Calculated properties

The reaction Si-C + H2S → Si-SH + H-C of one molecule with one Si-C bond in hydrogenated amorphous silicon carbide (SiC:H) with 42% H (modelled as Si40C44H60) (at one 1.88 Å bond picked as typical, with the attacked Si bonded to 4 C, and the leaving C to 2 H and 2 Si at angles of 107°, 108° and 111° to the bond, at the transition state) was studied in r²SCAN+rVV10 (remark: the glass is a bond-switching model), where its Bader charge on the attacked Si atom equals 2.54 e, its leaving C Bader charge equals -0.73 e, its atoms-in-molecules (AIM) net charge of the molecule's sulfur equals -0.45 e and its Bader charge on the transferred H atom equals -0.16 e.
Within r²SCAN+rVV10, the reaction Si-Si + CH3OH → Si-OCH3 + H-Si of one molecule with one Si-Si bond in hydrogenated amorphous silicon, with 10% H (modelled as H12Si108) (at one 2.43 Å bond picked for a low product, with the attacked Si bonded to 4 Si, and the leaving Si to 4 Si at angles of 62°, 91° and 119° to the bond, in the product) (remark: a learned potential made the glass) is found to have a Bader charge on the attacked Si atom of 0.54 e, a leaving Si Bader charge of 0.70 e, an atoms-in-molecules (AIM) net charge of the molecule's oxygen of -1.40 e and a Bader charge on the transferred H atom of -0.62 e.